Simulation summary

DFT (LDA) gives P substituting for As (site 2 of 2) in In7As4Sb3 (R3) (1 in 8) (remark: doubtful: it includes the strain energy of another functional's geometry) a substitution energy of 0.0 eV.

hybrid DFT (HSE06) predicts that the (010) surface of Cu2GeO3 (Cc) (5.3 Å thick layer) has a calculated band gap of 2.4 eV.

SOGGA gives La substituting for Ca in CaPdCuZn (R3m) (1 in 8) a density of states within about 0.4 eV of the Fermi level of 0.432 states/eV per atom.

r2SCAN+SOC gives the Y_Nb defect in IrNb (P4/mmm) (1 out of 16) (remark: doubtful) a substitution energy of 0.7 eV.

DFT (PBEsol) predicts that AuBiOS (Cmme) has a density of states within about 0.4 eV of the Fermi level of 0.057 states/eV per atom, a shear modulus (Hill average) of 28.40 GPa, a Young's modulus (Hill average) of 77.15 GPa and a Poisson's ratio (Hill average) of 0.358.

MS-PBEl predicts that the (010) surface of TiNiSi-type PtTiGe (3.9 Å thick layer) has a density of states within about 0.2 eV of the Fermi level of 0.927 states/eV per atom.

r2SCAN+rVV10 gives a neutral V-on-Te antisite (site 2 of 4) in WMo2VTe8 (Pmm2) (24-atom cell, from the pure elements) a formation energy of 3.2 eV.

DFT (PBEsol) gives Pd2PtCu2 (Pm) a volume of 14 Å³/atom.